{"compound": "sublimation 2 Pr(C2H12B2N)3(s) → Pr2B12C12H72N6(g) (C2H12B2N has SMILES [BH3-][N+]([BH3-])(C)C)", "system": "chain compound of P21/c symmetry, 4 formula units per primitive unit cell", "method": "rev-vdW-DF2", "remark": "this method missed its lab check on differences between like compounds", "zero-point energy change on sublimation [kJ/mol]": -2.1}
{"compound": "solid Al(hmds)2(C7H13N)H (C7H13N has SMILES C1CN2CCC1CC2)", "system": "hypothetical molecular crystal, P-1, primitive cell containing 2 f.u., structure prototype: the Ga analog", "method": "rev-vdW-DF2", "remark": "this method missed its lab check on differences between like compounds", "zero-point energy change on sublimation [kJ/mol]": -0.9}
{"compound": "solid Pd(C8H11O2)2 (C8H11O2 has SMILES CC(=O)C1=C([O-])CCCC1)", "system": "molecular crystal, orthorhombic, Pbca, Z = 4", "method": "rev-vdW-DF2", "remark": "this method missed its lab check on differences between like compounds", "zero-point energy change on sublimation [kJ/mol]": -2.9}
{"compound": "sublimation Mg2(C8H11N2)2(tBu)2(s) → Mg2(C8H11N2)2(tBu)2(g) (C8H11N2 has SMILES CC(C)N=Cc1ccc[n-]1)", "system": "molecular crystal, sp. gr. P-1, Z(primitive) = 1", "method": "rev-vdW-DF2", "remark": "this method missed its lab check on differences between like compounds", "zero-point energy change on sublimation [kJ/mol]": -5.1}